DFT results

crystal  space group  case  functional  remark  result
rhombohedral molybdenum(IV) sulfide  -  point defect Fe_Mo, optimal growth conditions for doping, Fe at -0.44 eV and Mo at -1.71 eV on a chemical-potential scale where the pure elements are 0  r2SCAN+rVV10 with HSE06 band edges  an unsure finite-size correction; not checked against measurements  defect formation energy at the valence band maximum (q = -3) 5.58 eV
orthorhombic disilicon dinitride oxide  Cmc2_1, no. 36  point defect Li_Si, optimal growth conditions for doping, Li at -1.67 eV and Si at -1.6 eV on a chemical-potential scale where the pure elements are 0  r2SCAN with HSE06 band edges + a polaron self-interaction correction  not checked against measurements  defect formation energy at the valence band maximum (q = -2) 12.20 eV; formation energy with the Fermi level at midgap 5.58 eV
triclinic hafnium zirconate  P-1, no. 2  point defect H_i, ordered phase of the alloy, optimal growth conditions for incorporation, H chemical potential -0.71 eV relative to its elemental reference  r2SCAN with HSE06 band edges  a lower state may be missing; not checked against measurements  defect formation energy at the valence band maximum (q = +1) -1.90 eV; defect formation energy at the valence band maximum (q = -1) 5.90 eV; formation energy with the Fermi level at midgap 0.79 eV
cubic diamond (carbon)  -  point defect Al_i, at the chemical-potential limit giving the lowest formation energy, Δμ(Al) = -0.47 eV (elemental reference)  r2SCAN with HSE06 band edges  a lower state may be missing; an unsure finite-size correction; not checked against measurements  defect formation energy at the valence band maximum (q = +3) 13.71 eV; defect formation energy at the valence band maximum (q = +2) 14.38 eV
zinc-blende carborundum  -  point defect Pb_Si, optimal growth conditions for doping, Pb at 0 eV and Si at -0.59 eV on a chemical-potential scale where the pure elements are 0  r2SCAN with HSE06 band edges  not converged with the cell's size; not checked against measurements  defect formation energy at the valence band maximum (q = 0) 4.35 eV; formation energy with the Fermi level at midgap 4.35 eV
hexagonal boron nitride  -  point defect Pd_B, optimal growth conditions for doping, Pd at 0 eV and B at -1.77 eV on a chemical-potential scale where the pure elements are 0  r2SCAN+rVV10 with HSE06 band edges  not converged with the cell's size; an unsure finite-size correction; not checked against measurements  defect formation energy at the valence band maximum (q = -3) 19.35 eV
wurtzite cadmium(II) sulfide  P6_3mc, no. 186  point defect Sb_S, optimal growth conditions for doping, Sb at -0.16 eV and S at -1.57 eV on a chemical-potential scale where the pure elements are 0  r2SCAN+rVV10 with HSE06 band edges + a polaron self-interaction correction  not checked against measurements  defect formation energy at the valence band maximum (q = 0) 1.49 eV; formation energy with the Fermi level at midgap 1.49 eV
rutile titania  -  point defect Ag_i, at the chemical-potential limit giving the lowest formation energy, Δμ(Ag) = 0 eV (elemental reference)  r2SCAN with HSE06 band edges  a lower state may be missing; not checked against measurements  defect formation energy at the valence band maximum (q = +3) -1.35 eV
B-tantalum(V) oxide  C2/c, no. 15  point defect Na_Ta, optimal growth conditions for doping, Na at -3.26 eV and Ta at -8.07 eV on a chemical-potential scale where the pure elements are 0  r2SCAN with HSE06 band edges  not checked against measurements  defect formation energy at the valence band maximum (q = +4) 2.75 eV; defect formation energy at the valence band maximum (q = +2) 5.16 eV; defect formation energy at the valence band maximum (q = +1) 5.76 eV; defect formation energy at the valence band maximum (q = 0) 6.76 eV; defect formation energy at the valence band maximum (q = -1) 8.44 eV; defect formation energy at the valence band maximum (q = -4) 13.61 eV
β-trisilicon tetranitride  -  point defect Na_Si, optimal growth conditions for doping, Na at -0.97 eV and Si at -1.6 eV on a chemical-potential scale where the pure elements are 0  r2SCAN with HSE06 band edges  not converged with the cell's size; not checked against measurements  defect formation energy at the valence band maximum (q = +2) 7.57 eV; defect formation energy at the valence band maximum (q = 0) 8.47 eV; defect formation energy at the valence band maximum (q = -1) 9.75 eV; defect formation energy at the valence band maximum (q = -2) 11.61 eV
rhombohedral IGZO  R3m, no. 160  point defect Ir_Ga, optimal growth conditions for doping, Ir at 0 eV and Ga at -3.27 eV on a chemical-potential scale where the pure elements are 0  r2SCAN with HSE06 band edges  an unsure finite-size correction; not checked against measurements  defect formation energy at the valence band maximum (q = +3) -0.68 eV
diamond-cubic germanium  -  point defect P_i, at the chemical-potential limit giving the lowest formation energy, Δμ(P) = -0.05 eV (elemental reference)  r2SCAN with HSE06 band edges  an unsure finite-size correction; a lower state may be missing; the defect may not keep this charge in a larger cell; not checked against measurements  defect formation energy at the valence band maximum (q = -2) 5.48 eV
monoclinic hafnium dioxide  P2_1/c, no. 14  point defect Co_i, μi = μi(pure element) for every species  HSE06  a lower state may be missing; a hybrid suits this metal reservoir poorly; not checked against measurements  defect formation energy at the valence band maximum (q = -1) 8.66 eV
tetragonal barium titanium oxide  -  point defect Si_Ti, optimal growth conditions for doping, Si at -7.38 eV and Ti at -8.22 eV on a chemical-potential scale where the pure elements are 0  r2SCAN with HSE06 band edges + a polaron self-interaction correction  the perfect host is probably unstable at 0 K; not checked against measurements  defect formation energy at the valence band maximum (q = +1) 0.75 eV
bixbyite In2O3  Ia-3  Ga on In's site, on the 8a site with 6 O neighbours at a mean 2.18 Å, in the growth that favours it most, with chemical potentials relative to the elements of -3.58 eV for Ga and -2.98 eV for In  r2SCAN with HSE06 band edges  not checked against measurements  defect formation energy at the valence band maximum (q = 0) 0.44 eV; formation energy with the Fermi level at midgap 0.44 eV
rhombohedral aluminum trifluoride  -  point defect Be_Al, optimal growth conditions for doping, Be at -8.34 eV and Al at -12.23 eV on a chemical-potential scale where the pure elements are 0  r2SCAN with HSE06 band edges + a polaron self-interaction correction  not checked against measurements  defect formation energy at the valence band maximum (q = 0) 1.57 eV
ferroelectric orthorhombic zirconium oxide  -  point defect P_i, at the chemical-potential limit giving the lowest formation energy, Δμ(P) = 0 eV (elemental reference)  r2SCAN with HSE06 band edges  a lower state may be missing; not checked against measurements  defect formation energy at the valence band maximum (q = +3) -4.90 eV; defect formation energy at the valence band maximum (q = +2) -0.86 eV; defect formation energy at the valence band maximum (q = +1) 2.11 eV; defect formation energy at the valence band maximum (q = 0) 6.41 eV; defect formation energy at the valence band maximum (q = -1) 9.70 eV; defect formation energy at the valence band maximum (q = -2) 13.94 eV
α-gallia  -  point defect S_O, optimal growth conditions for doping, S at 0 eV and O at -2.1 eV on a chemical-potential scale where the pure elements are 0  r2SCAN with HSE06 band edges  an unsure finite-size correction; not checked against measurements  defect formation energy at the valence band maximum (q = +6) -7.46 eV; defect formation energy at the valence band maximum (q = +5) -6.36 eV
In4AsP3  P-43m  interstitial B, an ordered alloy, in the growth that favours it most, with chemical potentials relative to the elements of -0.28 eV for B  r2SCAN+rVV10 with HSE06 band edges  a lower state may be missing; not checked against measurements  defect formation energy at the valence band maximum (q = +3) 2.50 eV; defect formation energy at the valence band maximum (q = +2) 2.79 eV; defect formation energy at the valence band maximum (q = +1) 2.88 eV; defect formation energy at the valence band maximum (q = 0) 3.97 eV; defect formation energy at the valence band maximum (q = -1) 5.26 eV; formation energy with the Fermi level at midgap 3.46 eV
zinc-blende GeSi  F-43m, no. 216  point defect Y_Si, μi = μi(pure element) for every species  HSE06  not converged with the cell's size; a hybrid suits this metal reservoir poorly; not checked against measurements  defect formation energy at the valence band maximum (q = +1) 1.71 eV; defect formation energy at the valence band maximum (q = 0) 1.97 eV
zinc-blende gallium(III) phosphide  F-43m, no. 216  point defect B_P, optimal growth conditions for doping, B at -0.2 eV and P at -1.05 eV on a chemical-potential scale where the pure elements are 0  r2SCAN with HSE06 band edges  not checked against measurements  defect formation energy at the valence band maximum (q = 0) 3.12 eV; defect formation energy at the valence band maximum (q = -1) 3.31 eV; defect formation energy at the valence band maximum (q = -2) 3.85 eV; formation energy with the Fermi level at midgap 1.59 eV
zinc-blende indium(III) antimonide  F-43m, no. 216  point defect P_Sb, optimal growth conditions for doping, P at -0.7 eV and Sb at -0.41 eV on a chemical-potential scale where the pure elements are 0  r2SCAN+rVV10 with HSE06 band edges  an unsure finite-size correction; not checked against measurements  defect formation energy at the valence band maximum (q = 0) 0.28 eV; formation energy with the Fermi level at midgap 0.28 eV
ScAl7N8  Cm  Cl on N's site, an ordered alloy, on the 2a site with 4 Al neighbours at a mean 1.94 Å, in the growth that favours it most, with chemical potentials relative to the elements of -2.82 eV for Cl and -3.05 eV for N  r2SCAN with HSE06 band edges + a polaron self-interaction correction  the host itself is unstable; the chemical potentials are unsure; not converged with the cell's size; not checked against measurements  defect formation energy at the valence band maximum (q = +1) 1.08 eV
monoclinic arsenic(III) selenide  P2_1/c, no. 14  point defect Si_i, at the chemical-potential limit giving the lowest formation energy, Δμ(Si) = -1.05 eV (elemental reference)  r2SCAN+rVV10 with HSE06 band edges  a lower state may be missing; not checked against measurements  defect formation energy at the valence band maximum (q = +3) 0.92 eV; defect formation energy at the valence band maximum (q = +2) 0.24 eV; defect formation energy at the valence band maximum (q = +1) 1.04 eV; defect formation energy at the valence band maximum (q = 0) 1.79 eV; formation energy with the Fermi level at midgap 1.79 eV
monoclinic GaAl7N8  Cm, no. 8  point defect As_N, ordered alloy, 2a site coordinated by 3 Al and 1 Ga at an average distance of 1.91 Å, under the growth conditions most favorable for this defect, Δμ_As = -0.9 eV and Δμ_N = -1.3 eV relative to the elemental phases  r2SCAN with HSE06 band edges + a polaron self-interaction correction  not checked against measurements  defect formation energy at the valence band maximum (q = +1) 3.66 eV
cubic boron monoarsenide  -  point defect Fe_B, optimal growth conditions for doping, Fe at -0.39 eV and B at -0.24 eV on a chemical-potential scale where the pure elements are 0  r2SCAN with HSE06 band edges  not checked against measurements  defect formation energy at the valence band maximum (q = +1) 2.37 eV; defect formation energy at the valence band maximum (q = 0) 2.88 eV; defect formation energy at the valence band maximum (q = -1) 3.98 eV; defect formation energy at the valence band maximum (q = -2) 6.13 eV; formation energy with the Fermi level at midgap 2.88 eV
zinc-blende aluminium arsenide  F-43m, no. 216  point defect Li_Al, optimal growth conditions for doping, Li at -1.14 eV and Al at -1.23 eV on a chemical-potential scale where the pure elements are 0  r2SCAN with HSE06 band edges + a polaron self-interaction correction  not checked against measurements  defect formation energy at the valence band maximum (q = -1) 2.55 eV
rhombohedral lead zirconate titanate 50/50  R3m, no. 160  point defect W_Pb, Wyckoff 3a site with 9 O neighbours, mean distance 2.77 Å, chemical potentials set to the elemental phases  HSE06  a hybrid suits this metal reservoir poorly; not checked against measurements  defect formation energy at the valence band maximum (q = -3) 12.40 eV; defect formation energy at the valence band maximum (q = -4) 16.02 eV
cubic calcium difluoride  Fm-3m, no. 225  point defect N_i, μi = μi(pure element) for every species  HSE06  a lower state may be missing; the guest may have taken a host atom's site; not checked against measurements  defect formation energy at the valence band maximum (q = -3) 26.44 eV
wurtzite indium(III) nitride  P6_3mc, no. 186  point defect H_i, at the chemical-potential limit giving the lowest formation energy, Δμ(H) = -0.71 eV (elemental reference)  r2SCAN with HSE06 band edges  an unsure finite-size correction; not checked against measurements  defect formation energy at the valence band maximum (q = +1) -0.16 eV; formation energy with the Fermi level at midgap 0.18 eV
zinc-blende gallium(III) antimonide  -  point defect Mg_Ga, optimal growth conditions for doping, Mg at -0.82 eV and Ga at -0.42 eV on a chemical-potential scale where the pure elements are 0  r2SCAN+rVV10 with HSE06 band edges + a hydrogenic model with r2SCAN's band mass  an unsure finite-size correction; not checked against measurements  defect formation energy at the valence band maximum (q = 0) 0.84 eV
zircon-type ZrSiO4  -  point defect K_i, at the chemical-potential limit giving the lowest formation energy, Δμ(K) = -1.08 eV (elemental reference)  r2SCAN with HSE06 band edges  a lower state may be missing; not checked against measurements  defect formation energy at the valence band maximum (q = +1) 2.30 eV; defect formation energy at the valence band maximum (q = 0) 7.45 eV; formation energy with the Fermi level at midgap 5.53 eV